clean (0001) surface of ruthenium, reaction [C4H9S]* + AlMe3 → Me* + [C4H9S]AlMe2 (AlMe3 = trimethylaluminium) at a full inhibitor layer of butanethiol (bound by BuSH → C4H9S* + ½ H2; 5.7 per nm²), A = 1.57 nm², P = 10 Pa by transition-state theory on r2SCAN+rVV10 (remark: not checked against measurements; with estimated vibrations) => Arrhenius activation energy for product desorption into the gas phase at 250 °C 1.12 eV, log10(A_des / s⁻¹) for the gaseous product at 250 °C 20.4, log10 of the rate coefficient for desorption of the gaseous product in s⁻¹ at 250 °C 9.6
amorphous Si3N4 with 4.3 NH2 and 4.3 NH per nm², reaction N-H* + Ru(EtCp)2 → N-Ru(EtCp)* + EtCpH (Ru(EtCp)2 = bis(ethylcyclopentadienyl)ruthenium) at a full inhibitor layer of HCOOH (bound by HCOOH + NH2* → CHO2* + NH3; 4.3 per nm²), less one molecule per cell,, 1.16 nm² cell, gas at 10 Pa by transition-state theory on rev-vdW-DF2//r2SCAN+rVV10 (remark: not checked against measurements; its edge-sharing tetrahedra may be unusually reactive; one patch of a glass that a learned potential made; the separated products may be too high; the slab has a lower form; with estimated vibrations) => Arrhenius activation energy for product desorption into the gas phase at 250 °C 1.25 eV, log10 of the rate coefficient for desorption of the gaseous product in s⁻¹ at 250 °C 6.4
clean (110) surface of molybdenum, reaction [S]* + Mo(CO)6 → [S]Mo(CO)5* + CO at a full inhibitor layer of benzenethiol (bound by PhSH → C6H5* + S* + ½ H2; 2.0 per nm²), A = 1.54 nm², P = 10 Pa by transition-state theory on optB88-vdW//r2SCAN+rVV10 (remark: not checked against measurements; with estimated vibrations) => Arrhenius activation energy for product desorption into the gas phase at 250 °C 1.40 eV, log10 of the rate coefficient for desorption of the gaseous product in s⁻¹ at 250 °C 5.5
amorphous HfO2 film surface with an areal OH density of 6.7/nm², reaction OH* + toluidine → C7H8N* + H2O (toluidine = p-toluidine), A = 1.19 nm², P = 10 Pa by transition-state theory on HSE06-D3(BJ)//r2SCAN+rVV10 (remark: not checked against measurements; one patch of a glass that a learned potential made; with estimated vibrations) => Arrhenius activation energy for product desorption into the gas phase at 250 °C 0.85 eV, log10 of the rate coefficient for desorption of the gaseous product in s⁻¹ at 250 °C 8.4
amorphous Ta2O5 film surface with an areal OH density of 4.7/nm², reaction O-H* + MoOCl4 → O-MoOCl3* + HCl, A = 1.27 nm², P = 10 Pa by transition-state theory on rev-vdW-DF2//r2SCAN+rVV10 (remark: not checked against measurements; one patch of a glass that a learned potential made; other bonds change too; the slab has a lower form) => Arrhenius activation energy for product desorption into the gas phase at 250 °C 0.38 eV, log10 of the rate coefficient for desorption of the gaseous product in s⁻¹ at 250 °C 11.4
amorphous Si2N2O substrate exposing 1.7 NH2, 3.4 OH and 3.4 NH sites per square nanometer, reaction O-H* + MoOCl4 → O-MoOCl3* + HCl, A = 1.18 nm², P = 10 Pa by transition-state theory on r2SCAN+rVV10 (remark: not checked against measurements; its edge-sharing tetrahedra may be unusually reactive; one patch of a glass that a learned potential made; the adsorbed by-product has given its proton to another atom; the slab has a lower form) => Arrhenius activation energy for product desorption into the gas phase at 250 °C 0.55 eV, log10(A_des / s⁻¹) for the gaseous product at 250 °C 16.6, log10 of the rate coefficient for desorption of the gaseous product in s⁻¹ at 250 °C 11.3
amorphous TiO2 film surface with an areal OH density of 4.1/nm², reaction O-H* + Hf(OiPr)4 → O-Hf(OiPr)3* + iPrOH (Hf(OiPr)4 = tetraisopropoxohafnium), A = 1.46 nm², P = 10 Pa by transition-state theory on r2SCAN+rVV10 (remark: not checked against measurements; includes a surface proton's move; one patch of a glass that a learned potential made; the path is probably at a poor site) => Arrhenius activation energy for product desorption into the gas phase at 250 °C 0.95 eV, log10(A_des / s⁻¹) for the gaseous product at 250 °C 17.9, log10 of the rate coefficient for desorption of the gaseous product in s⁻¹ at 250 °C 8.7
amorphous SiO2 film surface with an areal OH density of 4.1/nm², reaction OH* + Hthd → thd* + H2O (Hthd = 2,2,6,6-tetramethyl-3,5-heptanedione (enol)), A = 1.45 nm², P = 10 Pa by transition-state theory on optB88-vdW//r2SCAN+rVV10 (remark: not checked against measurements; one patch of a glass that a learned potential made; the slab has a lower form) => Arrhenius activation energy for product desorption into the gas phase at 250 °C 0.30 eV, log10 of the rate coefficient for desorption of the gaseous product in s⁻¹ at 250 °C 12.7
amorphous Al2O3 film surface with an areal OH density of 7.2/nm², reaction O-H* + GeCl4 → O-GeCl3* + HCl, A = 1.11 nm², P = 10 Pa by transition-state theory on HSE06-D3(BJ)//r2SCAN+rVV10 (remark: not checked against measurements; one patch of a glass that a learned potential made; the slab has a lower form) => Arrhenius activation energy for product desorption into the gas phase at 250 °C 0.35 eV, log10 of the rate coefficient for desorption of the gaseous product in s⁻¹ at 250 °C 11.0
clean (0001) surface of cobalt, reaction [C2H3O2]* + Ru(tmm)(CO)3 → [C2H3O2]Ru(tmm)(CO)2* + CO (Ru(tmm)(CO)3 = tricarbonyl(trimethylenemethane)ruthenium) at a full inhibitor layer of acetic acid (bound by AcOH → C2H3O2* + ½ H2; 6.8 per nm²), A = 1.47 nm², P = 10 Pa by transition-state theory on r2SCAN+rVV10 (remark: not checked against measurements; the separated products may be too high; with estimated vibrations) => Arrhenius activation energy for product desorption into the gas phase at 250 °C 0.23 eV, log10(A_des / s⁻¹) for the gaseous product at 250 °C 14.6, log10 of the rate coefficient for desorption of the gaseous product in s⁻¹ at 250 °C 12.4
amorphous InGaZnO4 with 6.9 OH per nm², reaction [C4H9S]* + MoO2Cl2 → Cl* + [C4H9S]MoO2Cl at a full inhibitor layer of butanethiol (bound by BuSH + OH* → C4H9S* + H2O; 5.2 per nm²), less one molecule per cell,, 1.16 nm² cell, gas at 10 Pa by transition-state theory on HSE06-D3(BJ)//r2SCAN+rVV10 (remark: not checked against measurements; one patch of a glass that a learned potential made; the separated products may be too high; the slab has a lower form; with estimated vibrations) => Arrhenius activation energy for product desorption into the gas phase at 400 °C 0.91 eV, log10 of the rate coefficient for desorption of the gaseous product in s⁻¹ at 400 °C 11.8
amorphous MoO3 with an OH density of 4.1 nm⁻², as a model of native Mo oxide, reaction O-H* + Hf(NMe2)4 → O-Hf(NMe2)3* + HNMe2 (Hf(NMe2)4 = tetrakis(dimethylamido)hafnium) at a full inhibitor layer of aniline (bound by aniline + OH* → C6H6N* + H2O; 2.7 per nm²), A = 1.46 nm², P = 10 Pa by transition-state theory on r2SCAN+rVV10 (remark: not checked against measurements; a structure isn't fully relaxed; one patch of a glass that a learned potential made; with estimated vibrations) => Arrhenius activation energy for product desorption into the gas phase at 250 °C 0.78 eV, log10(A_des / s⁻¹) for the gaseous product at 250 °C 18.8, log10 of the rate coefficient for desorption of the gaseous product in s⁻¹ at 250 °C 11.3
hydroxylated monoclinic ZrO2(-111), with 4.5 bridging OH per nm², reaction O-H* + Hf(NO3)4 → O-Hf(NO3)3* + HNO3, 1.33 nm² cell, gas at 10 Pa by transition-state theory on r2SCAN+rVV10 (remark: not checked against measurements) => Arrhenius activation energy for product desorption into the gas phase at 250 °C 0.98 eV, log10(A_des / s⁻¹) for the gaseous product at 250 °C 18.4, log10 of the rate coefficient for desorption of the gaseous product in s⁻¹ at 250 °C 9.0
clean (110) surface of tungsten, reaction C6H13S* + H2O → HexSH + OH* at a full inhibitor layer of hexanethiol (bound by HexSH → C6H13S* + ½ H2; 6.1 per nm²), A = 1.48 nm², P = 10 Pa by transition-state theory on rev-vdW-DF2//r2SCAN+rVV10 (remark: r2SCAN+rVV10 missed its lab check on layers' densities and losses; the reference surface relaxed to a lower form; with estimated vibrations) => Arrhenius activation energy for product desorption into the gas phase at 250 °C 1.54 eV, log10 of the rate coefficient for desorption of the gaseous product in s⁻¹ at 250 °C 5.8
Cu2O(100) with 5.6 bridging OH per 100 Å² (model for the native oxide on copper), reaction Ru(chd)(CO)3 → Ru(chd)(CO)2* + CO (Ru(chd)(CO)3 = tricarbonyl(1,3-cyclohexadiene)ruthenium), A = 1.43 nm², P = 10 Pa by transition-state theory on rev-vdW-DF2//r2SCAN+rVV10 (remark: not checked against measurements) => Arrhenius activation energy for product desorption into the gas phase at 250 °C 0.52 eV, log10 of the rate coefficient for desorption of the gaseous product in s⁻¹ at 250 °C 11.3
AlN(0001), with NH2 on three in four of the top Al atoms and NH3 on the rest, reaction N-H* + MoO2Br2 → N-MoO2Br* + HBr, 1.00 nm² cell, gas at 10 Pa by transition-state theory on r2SCAN+rVV10 (remark: not checked against measurements; the adsorbed by-product has given its proton to another atom; the polar slab has an unscreened field) => Arrhenius activation energy for product desorption into the gas phase at 250 °C 0.53 eV, log10(A_des / s⁻¹) for the gaseous product at 250 °C 15.9, log10 of the rate coefficient for desorption of the gaseous product in s⁻¹ at 250 °C 10.8